Cr₃FeAl₂ (P4mm)
functional: DFT-r2SCAN
optical dielectric constant (real part, 633 nm): 13
imaginary relative permittivity (2nk) at 633 nm: 23

NiGeTe (Pmn21)
functional: DFT-r2SCAN
imaginary dielectric function ε2 (interband only) at 3 eV: 19
imaginary dielectric function ε2 (interband only) at 5 eV: 7.6

Ti2Pd9Zn (P4/mmm)
functional: DFT-r2SCAN
Ti-3d N(EF) per eV per Ti atom: 0.63
Pd-4d N(EF) per eV per Pd atom: 0.47
Zn-3d N(EF) per eV per Zn atom: 0.015

Fe₄Ir₅Ga (P4/mmm)
functional: DFT-r2SCAN
Ga 4p orbital occupancy per atom: 2.3
gallium 4p band centre (filled states only, Fermi level at zero): -5.48 eV

Ca3GaP (Pnma)
functional: r2SCAN+rVV10
electronic density of states at the Fermi level N(EF): 0.31 per eV per atom

Fe₁₀OF₁₉ (P1)
functional: r2SCAN+U
depth of the other spin channel's band edge below the valence band maximum: 0.00 eV
opposite-spin conduction band edge above the CBM: 1.60 eV

Ca₃Pt₂P₃ (Cmcm)
functional: DFT-r2SCAN
imaginary dielectric function ε2 (interband only) at 3 eV: 9.8
imaginary dielectric function ε2 (interband only) at 5 eV: 6.8

MnInZrTe3 (Cmcm)
functional: r2SCAN+rVV10
Mn–Te nearest-neighbor distance: 2.66 angstrom
Zr–Te nearest-neighbor distance: 2.95 angstrom
In–Te nearest-neighbor distance: 3.40 angstrom

BaAgAsS4 (I-4)
functional: r2SCAN+rVV10
density-of-states mass of conduction electrons: 6.0 m_0
conduction-band effective DOS at 300 K: 3.7e+20 per cm³
E_CB2 − E_CB1: 1.24 eV
effective mass (holes): 2.7 m_0
mh* (DOS): 3.1 m_0
VB effective density of states at 300 K: 1.4e+20 per cm³

MgSnP₂O₇ (P2₁/c)
functional: DFT-r2SCAN
elastic tensor component C46: -5.5 GPa

Ti₆IrPd (I4/mmm)
functional: DFT-r2SCAN
average volume per atom: 16.0 Å3/atom

La₃Pt₈Ga (R3m)
functional: DFT-r2SCAN
unscreened intraband plasma energy: 3.01 eV
unscreened plasma energy (minimum over polarisation directions): 2.95 eV
lowest volume plasmon energy Ep: 12.03 eV
opaque-surface solar absorptance α_sol: 45 %
fraction of daylight transmitted by a 10-nm-thick film: 19 %
hyperbolic bandwidth: 0.00 eV

BaInNpBr6 (P-31c)
functional: r2SCAN+U
In NQCC (absolute value): 22.3 MHz
In NQR frequency ν_NQR (highest line): 3.72 MHz
Vzz(Br): -8.03 ×10²¹ V/m²
bromine electric field gradient (EFG) asymmetry parameter: 0.92
Br NQCC (absolute value): 59.9 MHz
Br NQR frequency ν_NQR (highest line): 33.9 MHz

NpSnBr₆ (C2/m)
functional: r2SCAN+rVV10 shifted to the HSE06 gap
b-axis refractive index at 589 nm: 2.14
real part of the refractive index at 589 nm with the electric field 47° off the a axis: 2.46
refractive index (589 nm, 30° from c): 2.86

Mg₅Ag (R32)
functional: DFT-r2SCAN
CIELAB lightness L*: 95
CIELAB a*: 0.00
CIE 1976 b* coordinate: 0.00
C*ab: 1

YbCuGa3 (C2/m)
functional: DFT-r2SCAN
shear modulus μ: 39.4 GPa
Young's modulus of elasticity: 102 GPa
Poisson ratio (ν): 0.29
crystallographic density Dx: 8.33 g/cc
bulk modulus: 79.8 GPa
universal anisotropic index: 0.32

C₁₀H₉NO₆Zn (P1̄)
functional: r2SCAN+rVV10
average partial charge on nitrogen by Bader partitioning: -1.17 e
average partial charge on hydrogen by Bader partitioning: 0.22 e
average partial charge on zinc by Bader partitioning: 1.40 e
average partial charge on carbon by Bader partitioning: 0.53 e
average partial charge on oxygen by Bader partitioning: -1.27 e

Mg₂CrV₃S₈ (R3̄m)
functional: DFT-r2SCAN
depth of the other spin channel's band edge below the valence band maximum: 0.78 eV
opposite-spin conduction band edge above the CBM: 0.60 eV

Co₂NiZnN (P4/mmm)
functional: DFT-r2SCAN
Ni NQCC (absolute value): 13.5 MHz
Ni NQR frequency ν_NQR (highest line): 6.77 MHz
Vzz(Zn): -0.66 ×10²¹ V/m²
zinc electric field gradient (EFG) asymmetry parameter: 0.00
Zn NQCC (absolute value): 1.96 MHz
Zn NQR frequency ν_NQR (highest line): 0.587 MHz

ZrRh5P (P4/mmm)
functional: DFT-r2SCAN
average partial charge on zirconium by Bader partitioning: 1.77 e
average partial charge on rhodium by Bader partitioning: -0.35 e
average partial charge on phosphorus by Bader partitioning: -0.02 e

MnCo3 (I4/mmm)
functional: DFT-r2SCAN
Drude plasma frequency: 5.05 eV
Fermi velocity vF (rms): 3.80 ×10⁵ m/s
ρλ: 10.4 ×10⁻¹⁶ Ω m²
lowest plasma frequency ωp: 4.75 eV
maximum Drude plasma frequency: 5.20 eV
resistivity scaling figure of merit ρλ for the best axis: 9.43 ×10⁻¹⁶ Ω m²

Mg₃Ag₄Al (I4/mmm)
functional: DFT-r2SCAN
calculated band gap Eg: 0.00 eV

CoPuBr₆ (C2/m)
functional: r2SCAN+U+rVV10
hole mass 8° off the c-axis: 1.9 m_0
effective mass of holes at 8° to the bc-plane normal: 10 m_0
hole effective mass along the b axis: 19 m_0

Sc4PdAl12 (Im-3m)
functional: DFT-r2SCAN
Sc-3d N(EF) per eV per Sc atom: 0.48
Pd-4d N(EF) per eV per Pd atom: 0.069
Al-3p N(EF) per eV per Al atom: 0.13